{"compound": "monoclinic As2 Pd8 Pt1(110) surface", "space_group": "No. 12", "system": "d_slab = 3.8 Å", "method": "DFT (r2SCAN)", "mean distance to the nearest neighbour [Å]": 2.421, "distance between the film's outermost nuclei [Å]": 3.086, "shortest distance between two atoms [Å]": 2.341}
{"compound": "orthorhombic Cu1 Ir2 Mg3(100) surface", "space_group": "No. 65", "system": "d_slab = 4.3 Å", "method": "DFT (r2SCAN)", "mean distance to the nearest neighbour [Å]": 2.527, "distance between the film's outermost nuclei [Å]": 3.067, "shortest distance between two atoms [Å]": 2.433}
{"compound": "tetragonal In1 Te1 Zr1(100) surface", "space_group": "No. 139", "system": "d_slab = 4.0 Å", "method": "DFT (r2SCAN)", "mean distance to the nearest neighbour [Å]": 2.901, "distance between the film's outermost nuclei [Å]": 3.523, "shortest distance between two atoms [Å]": 2.884}
{"compound": "hexagonal Cu1 Nd1 Si1(11-20) surface", "space_group": "No. 194", "system": "d_slab = 4.1 Å", "method": "DFT-PBEsol", "mean distance to the nearest neighbour [Å]": 2.502, "distance between the film's outermost nuclei [Å]": 2.038, "shortest distance between two atoms [Å]": 2.307}
{"compound": "InGa3AlP5", "space_group": "Cm", "system": "(010) surface, 7.8 Å film", "method": "hybrid DFT (HSE06)", "mean distance to the nearest neighbour [Å]": 2.356, "distance between the film's outermost nuclei [Å]": 6.414, "shortest distance between two atoms [Å]": 2.319}
{"compound": "MoCoSi", "space_group": "F-43m", "system": "(110) surface, 9.7 Å film", "method": "DFT-PBEsol", "mean distance to the nearest neighbour [Å]": 2.310, "distance between the film's outermost nuclei [Å]": 7.974, "shortest distance between two atoms [Å]": 2.227}
{"compound": "monoclinic Cd4 Hg1 S4 Se1(010) surface", "space_group": "No. 8", "system": "d_slab = 6.2 Å", "method": "hybrid DFT (HSE06)", "mean distance to the nearest neighbour [Å]": 2.500, "distance between the film's outermost nuclei [Å]": 4.653, "shortest distance between two atoms [Å]": 2.459}
{"compound": "HfTaV2S8", "space_group": "P2/m", "system": "sheet, 2 layers", "method": "r²SCAN+D3(BJ)", "mean distance to the nearest neighbour [Å]": 2.416, "height between the outermost atoms [Å]": 8.745, "mean spacing of the layers [Å]": 5.780}
{"compound": "rhombohedral Mg1 Rh4 Zr3(11-20) surface", "space_group": "No. 166", "system": "d_slab = 6.8 Å", "method": "DFT (r2SCAN)", "mean distance to the nearest neighbour [Å]": 2.697, "distance between the film's outermost nuclei [Å]": 5.022, "shortest distance between two atoms [Å]": 2.632}
{"compound": "tetragonal Cs1 F1 I1(110) surface", "space_group": "No. 139", "system": "d_slab = 12.3 Å", "method": "hybrid DFT (HSE06)", "mean distance to the nearest neighbour [Å]": 2.721, "distance between the film's outermost nuclei [Å]": 9.867, "shortest distance between two atoms [Å]": 2.614}
{"compound": "tetragonal Ag7 Al1(100) surface", "space_group": "No. 139", "system": "d_slab = 4.0 Å", "method": "DFT (r2SCAN)", "mean distance to the nearest neighbour [Å]": 2.747, "distance between the film's outermost nuclei [Å]": 2.677, "shortest distance between two atoms [Å]": 2.674}
{"compound": "rhombohedral aluminum (Al)", "space_group": "No. 166", "system": "(10-11) facet, d_slab = 12.2 Å", "method": "DFT (r2SCAN)", "mean distance to the nearest neighbour [Å]": 2.788, "distance between the film's outermost nuclei [Å]": 10.55, "shortest distance between two atoms [Å]": 2.778}
{"compound": "rhombohedral Ag2 Pt3(10-11) surface", "space_group": "No. 166", "system": "d_slab = 7.2 Å", "method": "DFT (r2SCAN)", "mean distance to the nearest neighbour [Å]": 2.708, "distance between the film's outermost nuclei [Å]": 6.475, "shortest distance between two atoms [Å]": 2.659}
{"compound": "tetragonal Ru5 Sc1 Zr4(110) surface", "space_group": "No. 123", "system": "d_slab = 6.8 Å", "method": "DFT (r2SCAN)", "mean distance to the nearest neighbour [Å]": 2.741, "distance between the film's outermost nuclei [Å]": 4.653, "shortest distance between two atoms [Å]": 2.661}
{"compound": "monoclinic Co1 I1 Te1", "space_group": "No. 11", "system": "two-dimensional (2D) nanosheet, 2-layer slab", "method": "r²SCAN+rVV10", "mean distance to the nearest neighbour [Å]": 2.554, "height between the outermost atoms [Å]": 9.371, "mean spacing of the layers [Å]": 6.356}
{"compound": "orthorhombic Cd1 Hg2 S3(100) surface", "space_group": "No. 44", "system": "d_slab = 6.2 Å", "method": "hybrid DFT (HSE06)", "mean distance to the nearest neighbour [Å]": 2.490, "distance between the film's outermost nuclei [Å]": 4.455, "shortest distance between two atoms [Å]": 2.454}
{"compound": "MgNb2Rh3", "space_group": "P4/mmm", "system": "(110) surface, 6.2 Å film", "method": "DFT (r2SCAN)", "mean distance to the nearest neighbour [Å]": 2.633, "distance between the film's outermost nuclei [Å]": 4.718, "shortest distance between two atoms [Å]": 2.569}
{"compound": "monoclinic ordered MoSi0.5Ge1.5(010) surface", "space_group": "No. 8", "system": "d_slab = 4.9 Å", "method": "DFT (r2SCAN)", "mean distance to the nearest neighbour [Å]": 2.495, "distance between the film's outermost nuclei [Å]": 3.701, "shortest distance between two atoms [Å]": 2.329}
{"compound": "tetragonal Be3 O4 Zn1(100) surface", "space_group": "No. 121", "system": "d_slab = 6.0 Å", "method": "hybrid DFT (HSE06)", "mean distance to the nearest neighbour [Å]": 1.585, "distance between the film's outermost nuclei [Å]": 5.682, "shortest distance between two atoms [Å]": 1.463}
{"compound": "monoclinic Mo6 Ta2 W1(110) surface", "space_group": "No. 12", "system": "d_slab = 8.4 Å", "method": "DFT (r2SCAN)", "mean distance to the nearest neighbour [Å]": 2.597, "distance between the film's outermost nuclei [Å]": 7.559, "shortest distance between two atoms [Å]": 2.463}
{"compound": "Mg4Pt2GaGe", "system": "(11-20) film, about 11 Å thick (on the ordered crystal's own axes), with Hg for the outermost Mg", "method": "DFT-PBEsol", "mean distance to the nearest neighbour [Å]": 2.613, "height between the outermost atoms [Å]": 9.840, "distance from a replaced site to the nearest atom of the rest of the film [Å]": 2.821}
{"compound": "orthorhombic Co1 Fe4(010) surface", "space_group": "No. 69", "system": "d_slab = 4.0 Å", "method": "DFT-PBEsol", "mean distance to the nearest neighbour [Å]": 2.364, "distance between the film's outermost nuclei [Å]": 1.954, "shortest distance between two atoms [Å]": 2.294}
{"compound": "trigonal Br6 Ge1 Sc1 Tl1(11-20) surface", "space_group": "No. 149", "system": "d_slab = 10.5 Å", "method": "hybrid DFT (HSE06)", "mean distance to the nearest neighbour [Å]": 2.657, "distance between the film's outermost nuclei [Å]": 10.44, "shortest distance between two atoms [Å]": 2.491}
{"compound": "rhombohedral Co6 V7(10-11) surface", "space_group": "No. 166", "system": "d_slab = 11.9 Å", "method": "DFT (r2SCAN)", "mean distance to the nearest neighbour [Å]": 2.353, "distance between the film's outermost nuclei [Å]": 11.31, "shortest distance between two atoms [Å]": 2.275}